Computed values

Fm-3m LiI(110) on C2/m BaBiO3(10-1) / r2SCAN+rVV10 / interface separation energy: 0.734 J m-2 / minimum interfacial distance: 1.82 Å / interfacial dipole shift: 0.316 eV
cubic calcium fluoride (111)/monoclinic titanium trisulfide (10-1) stack / r2SCAN+rVV10 / interface separation energy: 0.338 J m-2 / minimum interfacial distance: 2.14 Å / interfacial dipole shift: -0.531 eV
cubic boron nitride (110) grown on cubic yttrium oxide (110) / r2SCAN+rVV10 with HSE06 band edges / hole barrier from BN into Y2O3: 1.14 eV / electron barrier from Y2O3 into BN: 1.25 eV
tetragonal barium peroxide (001) grown on triclinic HZO(001) [baddeleyite (001)] / r2SCAN+rVV10 with HSE06 band edges / hole barrier from BaO2 into HfZrO4: 1.08 eV / electron barrier from HfZrO4 into BaO2: -0.432 eV
Zr3SiB5 in No. 189 / r²SCAN / shear modulus G: 177 GPa / Young modulus: 418 GPa
cubic calcium(100)/tetragonal Cu2HgGeS4(001) stack / r2SCAN+rVV10 (remark: this method failed a lab check: work of separation) / interface separation energy: 4.39 J m-2
β-In0.25Al0.75GaO3/β-In0.5Al1.5O3 heterostructure, (−201) orientation, at the in-plane lattice constant of β-In0.25Al0.75GaO3 / a dielectric-dependent hybrid + spin-orbit coupling / electron barrier from β-In0.25Al0.75GaO3 into β-In0.5Al1.5O3: 0.493 eV / calculated band gap Eg of β-In0.25Al0.75GaO3: 5.52 eV / calculated band gap Eg of β-In0.5Al1.5O3: 6.11 eV
cubic Co2MnGe(110)/tetragonal iridium oxide (100) stack / r2SCAN+rVV10 / interface separation energy: 3.28 J m-2 / minimum interfacial distance: 1.83 Å / V_CPD: -1.50 eV
2D heterostructure tungsten disulfide/zirconium disulfide / r2SCAN+rVV10 with HSE06 band edges (remark: this method failed a lab check: barrier for holes) / hole barrier from ZrS2 into WS2: -1.12 eV
orthorhombic Pd3B(010)/tetragonal AgYTe2(100) / r2SCAN+rVV10 with HSE06 band edges (remark: this method failed a lab check: a barrier's change between two metals on one substrate) / φBn: 0.731 eV / φBp: 0.706 eV
hexagonal titanium(0001)/cubic aluminum antimonide (111)A stack, fit 2 / r2SCAN+rVV10 (remark: this method failed a lab check: work of separation) / interface separation energy: 2.78 J m-2
P6/mmm LaZn5(11-21) on Pmc21 AlGaN2(010) [wurtzite (10-10)] / r2SCAN+rVV10 / minimum interfacial distance: 1.96 Å / interfacial dipole shift: -0.816 eV
hexagonal gallium nitride (10-10) grown on orthorhombic Na2PtO2(011) / r2SCAN+rVV10 with HSE06 band edges / hole barrier from GaN into Na2PtO2: 0.338 eV / electron barrier from Na2PtO2 into GaN: 0.349 eV
HfSi in No. 63 / r²SCAN / energy liberated by reaction with solid Al: 0.02 eV per Al atom / relative mass increase Δm/m0 for the first Al uptake step: 39.2 %
Au on CdSe(0001) / r²SCAN / interface energy: 0.567 J m-2
cubic lanthanum aluminate (110)/rhombohedral GST124(0001) stack / r2SCAN+rVV10 / interface separation energy: 0.370 J m-2 / minimum interfacial distance: 3.18 Å / interfacial dipole shift: 0.0819 eV
cubic aluminum(111)/tetragonal CaZnF4(112) / r2SCAN+rVV10 with HSE06 band edges (remark: this method failed a lab check: a barrier's change between two metals on one substrate) / φBn: 1.41 eV / φBp: 6.41 eV
rhombohedral chromium(III) chloride (0001) grown on rhombohedral Ca2Pt3O8(0001) / r2SCAN+rVV10 with HSE06 band edges / hole barrier from CrCl3 into Ca2Pt3O8: -1.95 eV / electron barrier from Ca2Pt3O8 into CrCl3: -1.00 eV
scandium on top of SiGe(110) / r2SCAN with HSE06 band edges / φBn: 0.458 eV / φBp: 0.576 eV
P63/mmc Zn(0001) on F-43m NdPdBi(110) / r2SCAN+rVV10 with HSE06 band edges (remark: this method failed a lab check: a barrier's change between two metals on one substrate; 4f levels left out) / φBn: 0.246 eV / φBp: -0.0327 eV
PbMg2O4 in No. 74 / r²SCAN / compression modulus: 131 GPa
cubic strontium fluoride (111)/cubic cesium fluoride (100) stack / r2SCAN+rVV10 / interface separation energy: 0.254 J m-2 / minimum interfacial distance: 2.50 Å / interfacial dipole shift: 1.52 eV
cubic titanium nitride (100)/cubic rubidium calcium fluoride (100) stack / r2SCAN+rVV10 (remark: this method failed a lab check: work of separation) / interface separation energy: 1.35 J m-2
rhombohedral germanium telluride (11-20) grown on rhombohedral lanthanum aluminate (11-20) / r2SCAN+rVV10 with HSE06 band edges / hole barrier from GeTe into LaAlO3: 3.47 eV / electron barrier from LaAlO3 into GeTe: -1.07 eV